First-principles data

crystal; space group; method; result
CoIrCl6; P1; r2SCAN+U+rVV10; "NN Ir–Cl separation 2.32 Å; NN Co–Cl separation 2.42 Å"
tetragonal Ca4AgGa intermetallic; P4/mmm; DFT (r2SCAN); "NN Ca–Ga separation 3.16 Å; NN Ca–Ag separation 3.18 Å"
trigonal cobalt titanium ruthenium oxide (CoTiRuO6); P-31c; r2SCAN+U; "NN Ru–O separation 1.92 Å; NN Ti–O separation 1.95 Å; NN Co–O separation 2.07 Å"
SnSb2O6; P-31m; DFT (r2SCAN); "NN Sb–O separation 2.00 Å; NN Sn–O separation 2.52 Å"